Calculated properties

According to rVV10, a sheet of CoCl3 (P-31m) (2 layers thick) has a valence band maximum below the vacuum level of 6.7 eV.
At the r2SCAN meta-GGA level, an ordered LiBr0.5I0.5(010) slab (Cm) (film 4.3 angstroms in thickness) shows a valence band maximum below the vacuum level of 7.2 eV.
At the N12 level, the (100) surface of BeHg3S4 (I-42m) (11.2 Å film) shows a valence band maximum below the vacuum level of 6.1 eV.
At the r²SCAN+D3(BJ)-ATM level, the (110) surface of chalcopyrite CuBSe2 (I-42d) (5.6 Å film) shows a valence band maximum below the vacuum level of 5.5 eV.